Calculated properties

the gas-phase dissociative electron attachment e⁻ + Mo(OH)3 → Mo(OH)2⁻ + OH was studied in CCSD(T)//ωB97X-D3(BJ) (remark: not checked against measurements), where its thermochemical reaction threshold ΔE(0 K) equals 3.59 eV.
the gas-phase ion-pair dissociation e⁻ + WO$_{2}$Br → WOBr⁺ + O⁻ + e⁻ was studied in CCSD(T)//ωB97X-D3(BJ) (remark: not checked against measurements; some of this molecule's thresholds have a large triples correction), where its thermochemical reaction threshold ΔE(0 K) equals 14.11 eV.
Within CCSD(T)//ωB97X-D3(BJ), the gas-phase dissociative electron attachment e⁻ + SiCl4 → SiCl3⁻ + Cl (remark: not checked against measurements) is found to have a thermochemical reaction threshold ΔE(0 K) of 1.77 eV.
the gas-phase ion-pair formation e⁻ + Fe(CO)3(NMe3) → Fe(CO)3⁻ + NMe3⁺ + e⁻ was studied in r2SCAN-D4//ωB97X-D3(BJ) (remark: not checked against measurements; a ground state's spin is unsure), where its thermochemical reaction threshold ΔE(0 K) equals 7.05 eV.
Within B2GP-PLYP-D3(BJ)//ωB97X-D3(BJ), dissociative electron attachment to gas-phase Hf(SiCl$_{3}$)Cl$_{3}$ forming SiCl$_{3}$⁻ and HfCl$_{3}$ (remark: not checked against measurements) is found to have a thermochemical reaction threshold ΔE(0 K) of 0.03 eV.
the gas-phase ion-pair dissociation e⁻ + TaO(NH$_{2}$)$_{2}$ → Ta(NH$_{2}$)$_{2}$⁺ + O⁻ + e⁻ was studied in B2GP-PLYP-D3(BJ)//ωB97X-D3(BJ) (remark: not checked against measurements; a ground state's spin is unsure), where its thermochemical reaction threshold ΔE(0 K) equals 13.38 eV.
Within CCSD(T)//ωB97X-D3(BJ), the gas-phase dissociative ionization e⁻ + AlCl2(OEt) → AlCl2 + OEt⁺ (rearranged) + 2 e⁻ (remark: not checked against measurements) is found to have a thermochemical reaction threshold ΔE(0 K) of 11.25 eV.
Within ωB97M-V//ωB97X-D3(BJ), the gas-phase DEA reaction e⁻ + FeCl → Fe⁻ + Cl (remark: not checked against measurements; a ground state's spin is unsure) is found to have a thermochemical reaction threshold ΔE(0 K) of 3.23 eV.
Within ωB97M-V//ωB97X-D3(BJ), the gas-phase dissociative ionization e⁻ + InBr3(OMe2) → InBr3 + Me2O⁺ + 2 e⁻ (remark: not checked against measurements) is found to have a thermochemical reaction threshold ΔE(0 K) of 10.71 eV.
Within PBE0-D3(BJ)//ωB97X-D3(BJ), the gas-phase ion-pair dissociation e⁻ + IrHF → IrF⁺ + H⁻ + e⁻ (remark: not checked against measurements; a ground state's spin is unsure) is found to have a thermochemical reaction threshold ΔE(0 K) of 11.62 eV.
Within r2SCAN-D4//ωB97X-D3(BJ), the dissociation of an isolated TaCl$_{3}$(OH) molecule into TaCl$_{2}$(OH) and Cl⁻ upon capture of a free electron (remark: not checked against measurements; a ground state's spin is unsure) is found to have a thermochemical reaction threshold ΔE(0 K) of 0.84 eV.
Within B2GP-PLYP-D3(BJ)//ωB97X-D3(BJ), the gas-phase dissociative electron attachment e⁻ + Zr(NMe2)(OH) → Zr(NMe2)⁻ + OH (remark: not checked against measurements; a ground state's spin is unsure; spin-contaminated) is found to have a thermochemical reaction threshold ΔE(0 K) of 5.11 eV.
the gas-phase dissociative ionization e⁻ + IrCp(C2H4) → IrCp + C2H4⁺ + 2 e⁻ was studied in B2GP-PLYP-D3(BJ)//ωB97X-D3(BJ) (remark: not checked against measurements), where its thermochemical reaction threshold ΔE(0 K) equals 13.40 eV.
the gas-phase ion-pair formation e⁻ + W(vinyl)Cl5 → W(vinyl)Cl4⁺ + Cl⁻ + e⁻ was studied in PBE0-D3(BJ)//ωB97X-D3(BJ) (remark: not checked against measurements), where its thermochemical reaction threshold ΔE(0 K) equals 6.50 eV.
the dissociation of an isolated IrH$_{2}$F molecule into IrHF and H⁻ upon capture of a free electron was studied in B2GP-PLYP-D3(BJ)//ωB97X-D3(BJ) (remark: not checked against measurements; a ground state's spin is unsure), where its thermochemical reaction threshold ΔE(0 K) equals 2.61 eV.
the gas-phase ion-pair formation e⁻ + Li(MeCp) → Li⁺ + MeCp⁻ + e⁻ was studied in ωB97M-V//ωB97X-D3(BJ) (remark: not checked against measurements), where its thermochemical reaction threshold ΔE(0 K) equals 7.29 eV.
Within r2SCAN-D4//ωB97X-D3(BJ), the gas-phase ion-pair dissociation e⁻ + SeO$_{2}$(OH)$_{2}$ → SeO(OH)$_{2}$⁺ + O⁻ + e⁻ (remark: not checked against measurements) is found to have a thermochemical reaction threshold ΔE(0 K) of 11.51 eV.
the gas-phase ion-pair formation e⁻ + GeH2(py) → GeH2⁻ + pyridine⁺ + e⁻ (py: pyridine) was studied in CCSD(T)//ωB97X-D3(BJ) (remark: not checked against measurements), where its thermochemical reaction threshold ΔE(0 K) equals 9.19 eV.
the reaction SiCl$_{2}$I(g) + e⁻ → SiCl$_{2}$⁺(g) + I(g) + 2e⁻ was studied in PBE0-D3(BJ)//ωB97X-D3(BJ) (remark: not checked against measurements), where its thermochemical reaction threshold ΔE(0 K) equals 11.08 eV.
the gas-phase dissociative ionization e⁻ + GeH2(SMe2) → GeH2⁺ (as loosely held pieces) + Me2S + 2 e⁻ was studied in PBE0-D3(BJ)//ωB97X-D3(BJ) (remark: not checked against measurements), where its thermochemical reaction threshold ΔE(0 K) equals 9.90 eV.
neutral loss of AsH3 on electron ionization of gaseous AlCl2(AsH3) (products: AlCl2⁺ + AsH3 + 2 e⁻) was studied in ωB97M-V//ωB97X-D3(BJ) (remark: not checked against measurements), where its thermochemical reaction threshold ΔE(0 K) equals 8.09 eV.
Within CCSD(T)//ωB97X-D3(BJ), the gas-phase ion-pair formation e⁻ + AlEtCl → AlCl⁻ + C2H5⁺ + e⁻ (remark: not checked against measurements) is found to have a thermochemical reaction threshold ΔE(0 K) of 9.15 eV.
Within r2SCAN-D4//ωB97X-D3(BJ), the gas-phase EI fragmentation pathway ScCl$_{2}$(SH) + e⁻ → ScCl(SH) + Cl⁺ + 2e⁻ (remark: not checked against measurements) is found to have a thermochemical reaction threshold ΔE(0 K) of 18.31 eV.
the gas-phase EI fragmentation pathway CHF$_{2}$Cl + e⁻ → CF$_{2}$Cl + H⁺ + 2e⁻ was studied in PBE0-D3(BJ)//ωB97X-D3(BJ), where its thermochemical reaction threshold ΔE(0 K) equals 17.75 eV.